First-principles data

Crystal  Space group  System  Functional  Remark  Result
uncovered (111) face of Y2O3 in its bixbyite form  -  C atom (in C2H5S; bonded to 3 H and C) of reacted EtSH (split into C2H5S (on Y) and H (on O)), coverage 0.52 per nm²  HSE06 ΔSCF on r2SCAN+rVV10 geometries  not checked against measurements; other products may be lower  C 1s ΔBE vs. C bonded to 3 H and C in EtSH gas -1.11 eV
Ta2O5 (amorphous, 4.7 surface OH per nm²)  -  C atom (in C12H29N3Ta; bonded to 3 H and C; one of 7 alike) of the adsorbed product of the step O-H* + Ta(NtBu)(NEt2)3 → O-Ta(NtBu)(NEt2)2* + HNEt2, coverage 0.79 per nm²  HSE06 ΔSCF on r2SCAN+rVV10 geometries  not checked against measurements; one small patch, and a learned potential made the glass; the surface is metastable, as it has a lower form; the product may have lower forms  core-level C 1s binding-energy shift (relative to C bonded to 3 H and C in gaseous Ta(NtBu)(NEt2)3, C-C 1.53 Å) -0.91 eV
β-Si3N4(0001) surface with 6.0 NH2 groups and 6.0 NH groups per nm²  -  etch step (*N)2(*NH)Si(SH) + HF(g) → (*N)2(*NH)SiF + H2S(g) (HF replacing SH), 1.50 nm² cell  rev-vdW-DF2//r2SCAN+rVV10  r2SCAN+rVV10 missed its lab check on barriers  activation energy Ea with respect to the adsorbed reactant state 1.93 eV
interstitially incorporated H close to where an amorphous Al2O3 film meets a single layer of WSe2  -  3.3 Å into the amorphous Al2O3 from interface 2, bonded to 1 O at charge +1, bonded to 2 Al at charge -1  HSE06+D3(BJ)  one site in one model  integrated spin density in charge state +1 0.00 Bohr magnetons; shortest bond length of the H atom, to O, charge state +1 0.991 angstrom; intrinsic atomic orbital (IAO) partial charge of H in charge state +1 0.37 e
N on O's site in amorphous Ga-Zn oxide (Ga:Zn = 5:1)  -  -  DD-PBE0  a learned potential made the glass; not checked against measurements, and a related check on crystals missed; a single hole may be bound too weakly  site-to-site standard deviation of the +1/0 thermodynamic transition level 0.48 eV; site-to-site standard deviation of the 0/-1 thermodynamic transition level 0.24 eV; site-to-site spread (1σ) in the (+1/0) defect level position above Ev 0.48 eV; site-to-site spread (1σ) in the (0/-1) defect level position above Ev 0.29 eV
bixbyite In2O3  Ia-3  C on O's site next to interstitial H, charge 0, spin 1/2, about C1 symmetry, nucleus: In with 5 O at 2.15 to 2.26 Å, 1 C at 2.16 Å and 1 H at 2.41 Å, 2.16 Å from the atom with the most spin  PBEsol on HSE06 geometries  this charge is never the stable one  ¹¹⁵In nuclear quadrupole coupling constant -283 MHz; integrated spin magnetization in the atom's Voronoi volume 0.012 electrons
the reaction Rh(CH2CHCH2)3* + O* → Rh(CH2CHCH2)2(CH2CHCH)* + OH* on Rh(211) precovered with 7.9 O per nm²  -  1.78 nm² cell  r2SCAN+rVV10//rev-vdW-DF2  the same calculation in rev-vdW-DF2 missed its lab check on clean surfaces' barriers; the layer rearranges into a higher form than its reference, and a lower one may exist; the barrier may be far too high, as the path may not begin at the reactant's lowest pose; the slab's lower magnetic state isn't used  ΔE‡ from the separately adsorbed reactants 1.40 eV
gas-phase dissociative electron attachment e⁻ + Co(MeCp)(chd) → Co(chd)⁻ + MeCp  -  chd: 1,3-cyclohexadiene  ωB97M-V//ωB97X-D3(BJ)  not checked against measurements; the double hybrid and the other functionals disagree; a ground state's spin is unsure  thermochemical threshold at 0 K 3.68 eV
2H-AlN  -  (V_Al + Ga_Al) complex, charge -2, spin 1/2, about Cs symmetry, nucleus: N with 4 Al at 1.89 to 1.90 Å, 2.89 Å from the atom with the most spin, mean of 2 alike  HSE06  -  ¹⁴N HFC principal value Aii (lowest in magnitude) 1.82 MHz; intermediate-magnitude principal value of the ¹⁴N hyperfine tensor 1.83 MHz; largest-magnitude principal component of the nitrogen-14 hyperfine interaction 8.00 MHz; core contribution to A_iso(¹⁴N) -1.88 MHz
Ru(acac)3* → Ru(acac)2* + acac* step on ruthenium (10-15) bearing 4.1 adsorbed CH3 per nm²  -  1.69 nm² cell, acac: acetylacetonate  r2SCAN+rVV10//rev-vdW-DF2  the same calculation in rev-vdW-DF2 missed its lab check on clean surfaces' barriers  activation energy from the adsorbed reactant 0.20 eV; transition-state destabilization relative to the clean surface, both energies referenced to the gas (positive = less stable) 2.10 eV
Ta5N6  P63/mcm  Pd_N defect  RPBE on r2SCAN geometries  not checked against measurements  dissolution energy of Pd with bulk Pd and N2 as reference states 3.20 eV
reaction Mo((CH3)3CN)2Cl2* → Mo((CH3)3CN)2Cl* + Cl* on Mo(110) precovered with 2.3 (CH3)3CN per nm²  -  1.75 nm² cell  RPBE//rev-vdW-DF2  the saddle has no imaginary mode on a rigid slab; the clean surface's value is doubtful; the top lies below the separated reactants or products  transition-state destabilization relative to the clean surface, both energies referenced to the gas (positive = less stable) 3.37 eV